Simulation summary

* solid Sc(C5Me5)2(allyl), hypothetical molecular crystal isostructural with its lutetium counterpart, space group I$\bar{4}$, 4 formula units per primitive cell: rev-vdW-DF2 (remark: this method missed its lab check on differences between like compounds; this functional's sublimation energies depend on the pseudopotentials) static sublimation energy without vibrational contributions 128.2 kJ/mol, sublimation enthalpy at 298 K, estimated as the static lattice energy magnitude minus 2RT 123.3 kJ/mol, static sublimation energy without molecular relaxation 132.3 kJ/mol, single-molecule energy change on optimisation in vacuo from the solid-state geometry -4.1 kJ/mol
* amorphous gallium zinc oxide with an atomic Ga:Zn ratio of 5:1, O atom (bonded to 3 Ga; 2.52 Å from the defect) at interstitial H (charge -1; as H on metal; nearest metals Ga at 1.5 Å, Ga at 1.8 Å, Ga at 3.0 Å, Ga at 3.1 Å and Ga at 3.2 Å): DFT-r2SCAN (remark: such values missed their lab check; a learned potential made the glass; usually not the lowest form at this charge) C_Q(¹⁷O) 5.67 MHz, η (EFG) 0.40
* wurtzite Al$_{0.67}$Sc$_{0.33}$N with 4.17% Gd on the cation sublattice, unstressed, disorder represented by a single Al$_{30}$Sc$_{16}$Gd$_{2}$N$_{48}$ quasirandom cell: r²SCAN+rVV10 (remark: this method missed its lab check) ε∞ (E ⊥ c) 5.13, ε$_{∞}$,∥ 5.34
* clean Ru(0001) surface, reaction Hf(OtBu)4 → C16H35HfO4* + H* (by C-H scission; Hf(OtBu)4 = tetrakis(tert-butoxo)hafnium) at a full inhibitor layer of butanal (bound by butanal → C4H7O* + ½ H2; 3.8 per nm²), 1.57 nm² supercell, gas pressure 10 Pa: transition-state theory on optB88-vdW//r²SCAN+rVV10 (remark: not checked against measurements; the inhibitors move aside, over an unknown barrier; with estimated vibrations) k$_{B}$ T² d ln k/dT for the reaction from the adsorbed state at 250 °C 1.58 eV, log10 of the rate constant from the adsorbed state in s⁻¹ at 250 °C -3.8, log10 of the reverse rate constant in s⁻¹ at 250 °C 12.1, lg of the reactive collision probability at the surface at 250 °C -12.5
* short-circuited MoSi$_{2}$/o-HfO$_{2}$/MoSi$_{2}$ heterostructure (polar Pca2_1 phase, Si-terminated electrodes, all layers (001)-oriented), 8 cation planes thick, tetragonal MoSi2 strained to fit the film, abrupt single-domain model, polarization counted from cubic fluorite: r²SCAN+rVV10 (remark: the same calculation in HSE06 missed its lab check) E$_{C}$ − E$_{F}$ at the interface that the polarisation points away from 1.91 eV, electron injection barrier at the electrode to which the polarization points 2.59 eV, p-type SBH (polarization away from the interface) 3.12 eV, hole Schottky barrier height with polarization pointing toward the interface 2.44 eV
* SiI$_{2}$/C49-TiSi$_{2}$(021) (Si-terminated, a < c < b): rev-vdW-DF2 (remark: an adsorbate has partly split; some starts fell apart, so it may be short-lived) zero-point energy change on adsorption (ΔZPE) 0.03 eV, net Bader charge of the adsorbate -0.41 e, work function change upon adsorption at one adsorbate per 1.36 nm² -0.24 eV, highest harmonic vibrational frequency of the adsorbate 401 1/cm
* gaseous S(NH2)2, name: diamidosulfur: ωB97X-D3(BJ) zero-point energy E$_{ZP}$ 1.484 eV, harmonic wavenumber of the lowest-frequency vibration 340 1/cm, maximum harmonic vibrational wavenumber 3667 1/cm
* gaseous ZrHF3, name: trifluorohydridozirconium: PBE0-D3(BJ)//ωB97X-D3(BJ) (remark: not checked against measurements) vertical ionisation energy (VIE) 11.57 eV, ionization energy (adiabatic) 10.60 eV, electron affinity (adiabatic) 0.54 eV, vertical detachment energy of the anion 1.51 eV
* gaseous SnClI, name: chloroiodotin: binary-encounter-Bethe (BEB) theory on Hartree-Fock orbitals with an ωB97M-V threshold (remark: not checked against measurements) total ionization cross section at an incident electron energy of 10 eV 0.151 Å², total ionization cross section at an incident electron energy of 12 eV 1.26 Å², total ionization cross section at an incident electron energy of 15 eV 3.60 Å², total ionization cross section at an incident electron energy of 20 eV 6.92 Å², total ionization cross section at an incident electron energy of 30 eV 10.5 Å², total ionization cross section at an incident electron energy of 50 eV 12.6 Å²
* gaseous MgI, name: magnesium monoiodide: ωB97M-V//ωB97X-D3(BJ) Mg 3s component of the MO emptied upon vertical ionization 69 %, I 5p component of the MO emptied upon vertical ionization 20 %, fraction of the orbital vacated by vertical ionization not spanned by the occupied free-atom shells 9 %, root-mean-square orbital radius r$_{rms}$ of the electron removed by vertical ionization 2.1 Å
* O-vacancy defect near the interface of an amorphous HfO$_{2}$ film on amorphous InGaZnO$_{4}$, distance to interface 1 = 6.4 Å, in a-InGaZnO$_{4}$, nearest neighbors 1 × Ga, 2 × In, 1 × Zn: DFT-HSE06 (remark: one site in one model; this method missed its lab check) one third of the trace of the 67Zn hyperfine tensor A, atom with the most spin, charge state +1 467.5 MHz
* aqueous conversion of [In(C2H7NO)2(H2O)2]³⁺ (distorted octahedral, singlet, ligand bound by 2 alcohol OH and 2 amine N, protonated at coordinated alcohol O ×2) to [In(C2H7NO)(C2H8NO)(OH)(H2O)3]³⁺ (octahedral, singlet, ligand bound by 1 alcohol OH and 1 amine N, protonated at alcohol O, amine N and coordinated alcohol O), balanced by liquid water; ligand, in any protonation state: ethanolamine: r²SCAN-D4/SMD//B3LYP-D4 with no outer waters (remark: not checked against measurements) Gibbs energy change under standard-state conditions at 25 °C 12.4 kJ/mol
* clean W(110) surface, MoF6 adsorbed on a full inhibitor layer of butanethiol (bound by BuSH → C4H9* + S* + ½ H2; 2.7 per nm²), less one molecule per cell,, slab cell with a surface area of 1.48 nm²: r²SCAN+rVV10 (remark: not checked against measurements) E$_{ads}$ of the molecule (negative = bound) -3.51 eV
* ($\bar{1}$11)-oriented monoclinic HfO$_{2}$ after surface hydroxylation (2.3 × 10¹⁴ terminal and 2.3 × 10¹⁴ bridging OH groups/cm²), surface O atom (bonded to H and Hf, and to Si of the adsorbate; 0.1 Å above the adsorbate-free surface's top heavy atom) beside intact adsorbed Si(OEt)4, adsorbed at a surface density of 0.76 × 10¹⁴ per cm²: r²SCAN on r²SCAN+rVV10 geometries Bader effective charge of oxygen in the ground state -1.38 e, Bader charge of O with the core hole (hole charge included) -0.85 e
* CH_ad on the Al$_{3}$Sc(111) facet terminated by both Al and Sc in the presence of 13.8 preadsorbed aluminum atoms per nm², lateral cell area: 1.16 nm²: optB88-vdW//rev-vdW-DF2 (remark: the same calculation in rev-vdW-DF2 missed its lab check on clean surfaces) formation energy relative to CH$_{4}$(g) and H$_{2}$(g) 0.56 eV, shift in adsorption energy vs. the clean surface (positive if weaker) -0.65 eV
* hydrogen transfer from adsorbed CH$_{2}$CHCHC to the Si-terminated (10$\bar{1}$1) surface of hexagonal MoSi$_{2}$ to form adsorbed CHCHCHC: r²SCAN+rVV10//rev-vdW-DF2 (remark: not checked against measurements) reaction energy at infinite separation of the adsorbed species -0.24 eV
* HBr* → Br* + H* on Mo(110): rev-vdW-DF2 (remark: this method missed its lab check; the saddle is mainly another motion than the bond's breaking) activation energy from the adsorbed reactant 0.08 eV, E$_{a}$,app (from the gas-phase reactant) -0.44 eV
* a stack of monoclinic HfO2(001) between TaN(001) electrodes, interface 2: DFT-PBEsol (remark: one small model of the interface; the same calculation in HSE06 failed its lab check on electron barriers) metal/oxide valence band offset, E$_{F}$ − E$_{V}$(oxide) 3.67 eV
* AlMe2Cl adsorbed on amorphous Al2O3 with 7.2 F per nm², molecular adsorption, coverage 0.90 nm⁻²: RPA@PBEsol//r²SCAN+rVV10 (remark: not checked against measurements; one small patch, and a learned potential made the glass; counts from the monomer, though the vapour can be largely dimers; the surface is metastable, as it has a lower form; a bond of the surface opens) E$_{slab}$+ads − E$_{slab}$ − E$_{ads}$,free -1.74 eV
* electron-impact cracking of HfFCl$_{3}$ gas to HfCl$_{3}$⁺ + F + 2e⁻: ωB97M-V//ωB97X-D3(BJ) (remark: not checked against measurements) thermodynamic energy threshold E$_{thr}$ at 0 K 14.63 eV
* InGaZnO$_{4}$ (indium gallium zinc oxide) [P2/m], substitutional Ag on the Ga site (AgGa), no cation disorder, net spin moment per supercell 1 μB in charge state -1 and 0 μB in charge state -2: HISS + one-dimensional multiphonon theory with HSE06 coupling (remark: depends on where the coupling is taken; such values missed their lab check badly, and real capture can be far faster) direct non-radiative multiphonon capture cross-section for electrons at 300 K, defect initially in charge state -1 5.5e-17 cm²
* tetragonal (P42/nmc) ZrO2 with Al on 12.5% of the cation sites and compensating vacancies on 3.12% of the O sites, with the dopants filling adjacent cation planes in turn, normal to the polar phase's a axis, supercell of Zr$_{28}$Al$_{4}$O$_{62}$, σ$_{ij}$ = 0 for all components: DFT-HSE06 (remark: the same calculation in r2SCAN+rVV10 missed its lab check; the tetragonal cell is distorted, and is tetragonal only on average) tr(ε^S)/3 (static, relative) 36.0, minimum principal static dielectric constant (clamped, constant strain) 18.4, middle eigenvalue of the static dielectric tensor at fixed strain 39.0, highest principal static relative permittivity at constant strain 50.6
* the gas-phase dissociative electron attachment e⁻ + CH2FCH2 → CH2FCH⁻ (as loosely held pieces) + H, parent molecule: 2-fluoroethyl radical: r²SCAN-D4//ωB97X-D3(BJ) (remark: not checked against measurements) thermodynamic energy threshold E$_{thr}$ at 0 K 2.54 eV
* Si substituting for Mo at the coincidence interface of tetragonal MoSi2(110) with Ru(0001), one antisite atom in 1.24 nm², cells matched 7:19 at the surfaces, in-plane twist 4.2°, Ru strains 1.6% and 1.3%: DFT-PBEsol (remark: not checked against measurements; an idealized interface, with no sites tried inside the Ru; a lower structure may exist; a lower, rearranged form isn't counted) E$_{seg}$,min (from a substitutional site in bulk MoSi$_{2}$, negative if bound) -3.69 eV
* the gas-phase reaction As(OEt)3 + HF → AsF(OEt)2 + EtOH: transition-state theory on CCSD(T)//PBE0-D3(BJ) (remark: not checked against measurements; the barrier from the reactants' complex may be much higher) base-10 logarithm of the per-molecule reaction rate in s⁻¹ at 200 °C and p(co-reactant) = 100 Pa -4.6, base-10 logarithm of the per-molecule reaction rate in s⁻¹ at 300 °C and p(co-reactant) = 100 Pa -3.4, base-10 logarithm of the per-molecule reaction rate in s⁻¹ at 400 °C and p(co-reactant) = 100 Pa -2.6
* Si(100)-(2×1), with one NH2 and one H on each dimer, and every NH2 on the same side of the row, band of the wag of NH2 bonded to Hf and Si (one mode per cell) at the reacting site after the step N-H* + HfCl4 → N-HfCl3* + HCl, 1.2 nm² cell: r²SCAN+rVV10 (remark: the product may have lower forms) harm. freq. 944 1/cm, harmonic wavenumber after deuteration (H → D) 727 1/cm
* m-Hf$_{0.5}$Zr$_{0.5}$O$_{2}$ (100) slab in vacuum (P21/c, 6 cation layers), alternating planes of hafnium and zirconium, uptake of 4 H$_{2}$O per 27 Å² cell on each face: LDA on r²SCAN+rVV10 geometries (remark: not checked against measurements) energy with respect to the bulk monoclinic (P21/c) phase and isolated H$_{2}$O at 0 K -479.1 meV per cation
* N-covered Ni(100) at a coverage of 4.2 N atoms/nm², starting from the clean surface, reaction NH3(g) → N(surface) + 3/2 H2(g), A = 0.96 nm² per surface cell: rev-vdW-DF2//r²SCAN+rVV10 (remark: r2SCAN+rVV10 missed its lab check; its electronic state is in doubt) average reaction energy from zero to this coverage -0.27 eV
* gas-phase dissociative ionization e⁻ + WO2Me → W(O)Me⁺ + O + 2 e⁻: ωB97M-V//ωB97X-D3(BJ) (remark: not checked against measurements) thermodynamic energy threshold E$_{thr}$ at 0 K 14.88 eV
* α-cristobalite SiO2(101) with 4.9 single silanols per nm², reaction O-H* + Hf(OEt)4 → O-Hf(OEt)3* + EtOH (first ligand exchange), 1.63 nm² cell: HSE06-D3(BJ)//r²SCAN+rVV10 (remark: not checked against measurements) E$_{ads}$ before reaction (negative = bound) -1.61 eV, reaction energy from separated reactants to separated products -1.29 eV, reaction energy at the most stable site found, from separated reactants to separated products -1.36 eV, reaction energy ΔE, separated reactants → adsorbed products (before desorption) -2.15 eV, desorption energy of the gas-phase product 0.86 eV
* amorphous HfSiO4, reaction Hf-O + H2 → Hf-H + H-O of one molecule with one Hf-O bond, at one 2.06 Å bond picked as typical, with the attacked Hf bonded to 6 O, and the leaving O to 3 Hf at angles of 111° and 115° to the bond, at the transition state: r²SCAN+rVV10 (remark: a learned potential made the glass; other bonds change too; the attacked bond doesn't fully break) imaginary normal-mode frequency with the remainder of the glass matrix immobilized 381 1/cm, Hf–O distance for the scissile bond (attacked to departing atom) 2.21 Å, internuclear distance r between the target hafnium and the molecule's hydrogen atom that attacks it 3.16 Å, H–H separation between the attacking and transferring atoms of the molecule 1.57 Å, O···H distance (leaving atom to transferred atom) 1.01 Å
* gas-phase dissociative electron attachment e⁻ + WPhF5 → WF5 + Ph⁻: ωB97M-V//ωB97X-D3(BJ) (remark: not checked against measurements) thermodynamic energy threshold E$_{thr}$ at 0 K 1.26 eV